Calculated properties

crystal, space group, system, functional, remark, result
bixbyite indium oxide, -, "point defect Zr_In, 24d Wyckoff site with 6 oxygen neighbors, average site–O distance 2.19 Å", DFT-r2SCAN, -, "distance between Zr and its nearest neighbor O in the +1 charge state 2.08 Å; Zr displacement from the ideal lattice site, charge state +1 0.00 Å"
tetragonal perovskite barium titanate, -, point defect Zr_Ti, DD-RSH-CAM, the perfect host is probably unstable at 0 K; this charge state isn't settled, "distance between Zr and its nearest neighbor O in the +2 charge state 1.94 Å; Zr displacement from the ideal lattice site, charge state +2 0.28 Å; distance between Zr and its nearest neighbor O in the +1 charge state 2.01 Å; Zr displacement from the ideal lattice site, charge state +1 0.07 Å; distance between Zr and its nearest neighbor O in the 0 charge state 2.00 Å; Zr displacement from the ideal lattice site, charge state 0 0.07 Å"
cubic Sc2O3, Ia-3, "Zr on Sc's site, on the 8a site with 6 O neighbours at a mean 2.12 Å", DFT-r2SCAN, -, "distance between Zr and its nearest neighbor O in the 0 charge state 2.16 Å; Zr displacement from the ideal lattice site, charge state 0 0.00 Å; distance between Zr and its nearest neighbor O in the -1 charge state 2.09 Å; Zr displacement from the ideal lattice site, charge state -1 0.30 Å"
indium gallium zinc oxide, R3m, point defect Zr_Ga, DFT-HSE06, -, "distance between Zr and its nearest neighbor O in the +1 charge state 1.98 Å; Zr displacement from the ideal lattice site, charge state +1 0.02 Å"
tetragonal lead titanate, -, point defect Zr_Ti, DFT-HSE06, -, "distance between Zr and its nearest neighbor O in the 0 charge state 1.92 Å; Zr displacement from the ideal lattice site, charge state 0 0.01 Å"
tungsten trioxide, P21/c, point defect Zr_W, DFT-r2SCAN, this charge state isn't settled, "distance between Zr and its nearest neighbor O in the +2 charge state 1.94 Å; Zr displacement from the ideal lattice site, charge state +2 0.62 Å; distance between Zr and its nearest neighbor O in the +1 charge state 1.96 Å; Zr displacement from the ideal lattice site, charge state +1 0.48 Å; distance between Zr and its nearest neighbor O in the -2 charge state 1.95 Å; Zr displacement from the ideal lattice site, charge state -2 0.04 Å"
YAG (YAG), Ia-3d, point defect Zr_Y, DFT-HSE06, -, "distance between Zr and its nearest neighbor O in the +1 charge state 2.18 Å; Zr displacement from the ideal lattice site, charge state +1 0.00 Å; distance between Zr and its nearest neighbor O in the 0 charge state 2.26 Å; Zr displacement from the ideal lattice site, charge state 0 0.00 Å; distance between Zr and its nearest neighbor O in the -1 charge state 2.29 Å; Zr displacement from the ideal lattice site, charge state -1 0.06 Å"
wurtzite ZnO, P63mc, Zr on Zn's site, DFT-HSE06, -, "distance between Zr and its nearest neighbor O in the +2 charge state 1.97 Å; Zr displacement from the ideal lattice site, charge state +2 0.06 Å"
sapphire (alumina), -, point defect Zr_Al, DFT-HSE06, -, "distance between Zr and its nearest neighbor O in the +1 charge state 1.96 Å; Zr displacement from the ideal lattice site, charge state +1 0.15 Å; distance between Zr and its nearest neighbor O in the 0 charge state 1.98 Å; Zr displacement from the ideal lattice site, charge state 0 0.16 Å; distance between Zr and its nearest neighbor O in the -1 charge state 2.09 Å; Zr displacement from the ideal lattice site, charge state -1 0.15 Å"
cubic SrTiO3, Pm-3m, Zr on Ti's site, DFT-r2SCAN, this charge state isn't settled, "distance between Zr and its nearest neighbor O in the +1 charge state 2.04 Å; Zr displacement from the ideal lattice site, charge state +1 0.03 Å"
anatase titanium dioxide, I41/amd, point defect Zr_Ti, DFT-r2SCAN, this charge state isn't settled, "distance between Zr and its nearest neighbor O in the +2 charge state 1.98 Å; Zr displacement from the ideal lattice site, charge state +2 0.07 Å"
ferroelectric LiTaO3, R3c, Zr on Ta's site, DFT-r2SCAN, -, "distance between Zr and its nearest neighbor O in the +3 charge state 1.95 Å; Zr displacement from the ideal lattice site, charge state +3 0.32 Å; distance between Zr and its nearest neighbor O in the 0 charge state 2.00 Å; Zr displacement from the ideal lattice site, charge state 0 0.15 Å; distance between Zr and its nearest neighbor O in the -1 charge state 2.02 Å; Zr displacement from the ideal lattice site, charge state -1 0.02 Å"
alpha-quartz GeO2, P3121, Zr on Ge's site, DD-RSH-CAM, -, "distance between Zr and its nearest neighbor O in the +2 charge state 1.85 Å; Zr displacement from the ideal lattice site, charge state +2 1.45 Å; distance between Zr and its nearest neighbor O in the +1 charge state 1.89 Å; Zr displacement from the ideal lattice site, charge state +1 0.85 Å; distance between Zr and its nearest neighbor O in the 0 charge state 1.92 Å; Zr displacement from the ideal lattice site, charge state 0 0.12 Å"
α-tellurium dioxide, P41212, point defect Zr_Te, DFT-r2SCAN, this charge state isn't settled, "distance between Zr and its nearest neighbor O in the +3 charge state 2.07 Å; Zr displacement from the ideal lattice site, charge state +3 0.90 Å; distance between Zr and its nearest neighbor O in the 0 charge state 1.94 Å; Zr displacement from the ideal lattice site, charge state 0 0.02 Å; distance between Zr and its nearest neighbor O in the -2 charge state 1.98 Å; Zr displacement from the ideal lattice site, charge state -2 0.15 Å"